Simulation summary

coherent epitaxial Zr film on Ta(100); r²SCAN+rVV10; equi-biaxial in-plane strain referenced to volume-matched fcc (100) (positive = tensile) 2.8 %
AlCl3 adsorbed on hydroxylated tetragonal SrTiO3(001), SrO-terminated, with 3.3 OH bridging two Sr and 3.3 lattice OH per nm², coverage 0.83 × 10¹⁴ cm⁻², molecular state; r²SCAN+rVV10 (remark: the real surface's reconstruction is left out; the surface is metastable, as it has a lower form); length of the shortest adsorbate-to-surface Cl-Sr bond 3.06 Å; length of the shortest adsorbate-to-surface Al-O bond 1.76 Å; largest Al-Cl bond length change upon adsorption 0.248 Å
gas-phase ligand exchange InCp + AlCl3 → InCl + AlCpCl2; PW6B95-D3(BJ) on a saddle from the learned potential OrbMol-v2 (remark: not checked against measurements; DFT didn't confirm this saddle); zero-point-exclusive TS energy relative to the reactants at infinite separation (S = 0 path, elementary step 1 of 2) -83.5 kJ/mol
first transition state in the aqueous cleavage of the Si-Si bond of SiH-Si under the dimer of a nine-atom cage cut from Si(100) and capped with H (a cluster model of silicon) by OH⁻, 3 further explicit waters, etchant at 1 mol/L, associative path; at this point: Si-O forms; ωB97M-V/SMD//B3LYP-D4; Wiberg bond index of the Si–Si bond to the leaving group 0.98; IAO atomic charge at the Si centre 0.21 e; net atomic charge of the leaving Si from IAO population analysis 0.23 e; WBI of the forming Si–O bond 0.15
the aqueous cleavage of the Si-C bond of Si(OH)3-CH=CH2 (a cluster model of a low-k film, as made or after a plasma) by water, 3 further explicit waters, in pure water, direct path with no adduct; LC-ωPBE-D3(BJ)/SMD//B3LYP-D4 (remark: this method missed its lab check; the change with temperature is unreliable; a lower path may exist); log10 of the Eyring rate constant per bond (s⁻¹) in pure water at 80 °C -13.3; log10 of the Eyring rate constant per bond (s⁻¹) in pure water at 160 °C -10.1
ZrClI → ZrI + Cl (gas phase); ωB97M-V//ωB97X-D3(BJ) (remark: not checked against measurements; a ground state's spin is unsure); dissociation energy at 0 K 5.33 eV
monoclinic CuAl in C2/m, #12, randomly placed Cu atoms on Al sites, 12% of Al sites, equivalent to 6.0 per 100 total lattice sites; r²SCAN on PBEsol geometries; g(E_F), electronic density of states per atom at the Fermi level 0.21 states/(eV atom)
amorphous In-Ga-Zn oxide (In:Ga:Zn = 3:1:1), Ga atom (bonded to 5 O at 1.88 to 2.00 Å), defect-free, quenched sample 4; r²SCAN with semicore states (remark: such values missed their lab check; a learned potential made the glass); ⁷¹Ga quadrupolar coupling constant C_Q -11.4 MHz